First-principles data

reaction Ir(MeCp)(cod)* → Ir(cyclo[CCH2CH2CHCHCH2CH2CH])(MeCp)* + H* on Ir(211), cod: 1,5-cyclooctadiene / harmonic transition-state theory on optB88-vdW//rev-vdW-DF2 (remark: the same calculation in rev-vdW-DF2 missed its lab check on barriers; an adsorbate's ring lies on the surface, and has nearly left its metal) / 200 °C forward rate constant, log10(k/s⁻¹) 9.5 / 300 °C forward rate constant, log10(k/s⁻¹) 10.1 / 400 °C forward rate constant, log10(k/s⁻¹) 10.6 / log10 of the reverse rate constant in s⁻¹ at 300 °C, per site at unit coverages -2.9
SiFN(CH3)2(ads) → N(CH3)2(ads) + SiF(ads) on Mo/Si-terminated t-MoSi2(110) / harmonic transition-state theory on r²SCAN+rVV10//rev-vdW-DF2 (remark: the same calculation in rev-vdW-DF2 missed its lab check on barriers) / 200 °C forward rate constant, log10(k/s⁻¹) 3.5 / 300 °C forward rate constant, log10(k/s⁻¹) 5.2 / 400 °C forward rate constant, log10(k/s⁻¹) 6.5 / log10 of the reverse rate constant in s⁻¹ at 300 °C, per site at unit coverages 7.9
reaction MoHCp(CO)3* → MoHCp(CO)2* + CO* on Mo(110) precovered with 1.7 (Cp) per nm², periodic surface cell of 1.75 square nanometres / harmonic transition-state theory on optB88-vdW//rev-vdW-DF2 (remark: the same calculation in rev-vdW-DF2 missed its lab check on clean surfaces' barriers; an adsorbed state may be short-lived; it may split as it lands; an earlier saddle may be higher; may be too fast, as any rise to the separated fragments isn't counted) / 200 °C forward rate constant, log10(k/s⁻¹) 11.6 / 300 °C forward rate constant, log10(k/s⁻¹) 11.9 / 400 °C forward rate constant, log10(k/s⁻¹) 12.1
the reaction Hf(NH)Br* → HfBr* + NH* on Hf/N-terminated HfN(100) / harmonic transition-state theory on optB88-vdW//rev-vdW-DF2 (remark: the same calculation in rev-vdW-DF2 missed its lab check on barriers) / 200 °C forward rate constant, log10(k/s⁻¹) -14.9 / 300 °C forward rate constant, log10(k/s⁻¹) -10.0 / 400 °C forward rate constant, log10(k/s⁻¹) -6.5 / log10 of the reverse rate constant in s⁻¹ at 300 °C, per site at unit coverages 9.9
reaction CuCl* → Cu* + Cl* on Al-terminated θ-CuAl2(001) precovered with 19.2 H per nm², periodic surface cell of 1.46 square nanometres / harmonic transition-state theory on optB88-vdW//rev-vdW-DF2 (remark: the same calculation in rev-vdW-DF2 missed its lab check on clean surfaces' barriers; the barrier may be too high, as the path starts above the reactants' lowest state; the saddle has no imaginary mode on a rigid slab; the surface itself rearranges; the layer rearranges into a higher form than its reference, and a lower one may exist; the saddle is mainly another motion than the bond's breaking) / 200 °C forward rate constant, log10(k/s⁻¹) 5.6 / 300 °C forward rate constant, log10(k/s⁻¹) 6.7 / 400 °C forward rate constant, log10(k/s⁻¹) 7.6 / base-10 logarithm of the reaction probability per incident gas molecule at 300 °C, if not blocked by the layer 0.0
the reaction SiH2I2* → SiH2I* + I* on Si-terminated NiSi2(111) precovered with 6.1 I per nm², 1.15 nm² cell / harmonic transition-state theory on rev-vdW-DF2 (remark: this method missed its lab check on clean surfaces' barriers) / 200 °C forward rate constant, log10(k/s⁻¹) 4.7 / 300 °C forward rate constant, log10(k/s⁻¹) 6.0 / 400 °C forward rate constant, log10(k/s⁻¹) 6.9 / log10 of the reverse rate constant in s⁻¹ at 300 °C, per site at unit coverages 7.0 / base-10 logarithm of the reaction probability per incident gas molecule at 300 °C, if not blocked by the layer -6.7
elementary step CH2CC* → CHCC* + H* on D0₂₃-type ZrAl3(110) with Al termination / harmonic transition-state theory on rev-vdW-DF2 (remark: this method missed its lab check on barriers) / 200 °C forward rate constant, log10(k/s⁻¹) 1.0 / 300 °C forward rate constant, log10(k/s⁻¹) 3.1 / 400 °C forward rate constant, log10(k/s⁻¹) 4.7
splitting of surface-bound Ta(CH3O)5(NH3) into surface-bound Ta(CH3O)4(NH3) and CH3O on the nitrogen-terminated (10-11) face of the epsilon phase of TaN / harmonic transition-state theory on optB88-vdW//rev-vdW-DF2 (remark: the same calculation in rev-vdW-DF2 missed its lab check on barriers; the barrier may be too low, as DFT didn't follow the whole path) / 200 °C forward rate constant, log10(k/s⁻¹) 12.9 / 300 °C forward rate constant, log10(k/s⁻¹) 12.9 / 400 °C forward rate constant, log10(k/s⁻¹) 12.9 / log10 of the reverse rate constant in s⁻¹ at 300 °C, per site at unit coverages -0.6
the reaction Cu(P(CH3)3)(acac)* → Cu(P(CH3)3)* + acac* on Al/Cu-terminated η2-CuAl(001) (axes b < c < a), acac: acetylacetonate / harmonic transition-state theory on RPBE//rev-vdW-DF2 / 200 °C forward rate constant, log10(k/s⁻¹) 11.5 / 300 °C forward rate constant, log10(k/s⁻¹) 11.7 / 400 °C forward rate constant, log10(k/s⁻¹) 11.8 / log10 of the reverse rate constant in s⁻¹ at 300 °C, per site at unit coverages 3.3 / log10 of the reactive sticking coefficient at 300 °C 0.0
reaction RuCp2* → Ru(cyclo[CCHCHCHCH])(Cp)* + H* on Ru(10-15) precovered with 1.8 (Cp) per nm², periodic surface cell of 1.69 square nanometres / harmonic transition-state theory on RPBE//rev-vdW-DF2 (remark: an adsorbate's ring lies on the surface, and has nearly left its metal; may be too fast, as any rise to the separated fragments isn't counted; the reactant is unbound in this method, so this means little) / 200 °C forward rate constant, log10(k/s⁻¹) 10.2 / 300 °C forward rate constant, log10(k/s⁻¹) 10.8 / 400 °C forward rate constant, log10(k/s⁻¹) 11.1
HfSi(210) surface reaction SiH2F2* → SiHF2* + H* (Si-terminated slab, cell edges b < c < a) / harmonic transition-state theory on RPBE//rev-vdW-DF2 / 200 °C forward rate constant, log10(k/s⁻¹) 10.0 / 300 °C forward rate constant, log10(k/s⁻¹) 10.7 / 400 °C forward rate constant, log10(k/s⁻¹) 11.2 / log10 of the reverse rate constant in s⁻¹ at 300 °C, per site at unit coverages 13.1 / log10 of the reactive sticking coefficient at 300 °C -0.7
reaction Rh(hfac)(CO)2* + O* → Rh(CF3C(O)CC(CF3)O)(CO)2* + OH* on Rh(111) precovered with 7.6 O per nm², 1.57 nm² cell, hfac: hexafluoroacetylacetonate / harmonic transition-state theory on RPBE//rev-vdW-DF2 (remark: the layer rearranges into a higher form than its reference, and a lower one may exist; the layer has a lower arrangement that the search missed; the barrier may be too high, as the path starts above the reactants' lowest state; the search may have missed a lower arrangement of the layer; may be too fast, as any rise to the separated fragments isn't counted) / log10(k_f/s⁻¹) at 200 °C, per site at unit coverages -24.0 / log10(k_f/s⁻¹) at 300 °C, per site at unit coverages -17.6 / log10(k_f/s⁻¹) at 400 °C, per site at unit coverages -13.1
the reaction SiH2I2* → SiH2I* + I* on Si-terminated tetragonal WSi2(112) precovered with 6.4 Br per nm², 1.24 nm² cell / harmonic transition-state theory on rev-vdW-DF2 (remark: this method missed its lab check on clean surfaces' barriers; the surface itself rearranges; the layer has a lower arrangement that the search missed; the layer rearranges into a higher form than its reference, and a lower one may exist) / 200 °C forward rate constant, log10(k/s⁻¹) -7.6 / 300 °C forward rate constant, log10(k/s⁻¹) -4.2 / 400 °C forward rate constant, log10(k/s⁻¹) -1.8
TiF4* + SiH3* -> TiF3* + SiH3F* on Si/Ti-terminated Ti5Si3 (0001) / harmonic transition-state theory on RPBE//rev-vdW-DF2 (remark: the program warned about an electronic state; only an estimate, as no saddle converged) / log10(k_f/s⁻¹) at 200 °C, per site at unit coverages 6.3 / log10(k_f/s⁻¹) at 300 °C, per site at unit coverages 7.5 / log10(k_f/s⁻¹) at 400 °C, per site at unit coverages 8.3 / log10 of the reverse rate constant in s⁻¹ at 300 °C, per site at unit coverages 5.0
the reaction RhCl(CO)2* → RhCl(CO)* + CO* on Si-terminated MnP-type RhSi(011) (axes b < a < c) precovered with 7.6 CH3 per nm², 1.58 nm² cell / harmonic transition-state theory on rev-vdW-DF2 (remark: this method missed its lab check on clean surfaces' barriers; the surface itself rearranges; the layer rearranges into a higher form than its reference, and a lower one may exist; the search may have missed a lower arrangement of the layer; the barrier may be far too high, as the top wasn't joined to the reactant; no saddle, as the path falls straight to the products; may be too fast, as any rise to the separated fragments isn't counted) / 200 °C forward rate constant, log10(k/s⁻¹) 8.8 / 300 °C forward rate constant, log10(k/s⁻¹) 9.6 / 400 °C forward rate constant, log10(k/s⁻¹) 10.2
the reaction cyclo[CH2CH2CHCHCH2CHCHCH]* → cyclo[CCHCH2CH2CHCHCH2CH]* + H* on Pt(111) / harmonic transition-state theory on rev-vdW-DF2 (remark: this method missed its lab check on barriers) / 200 °C forward rate constant, log10(k/s⁻¹) 7.5 / 300 °C forward rate constant, log10(k/s⁻¹) 8.5 / 400 °C forward rate constant, log10(k/s⁻¹) 9.2 / log10 of the reverse rate constant in s⁻¹ at 300 °C, per site at unit coverages 7.5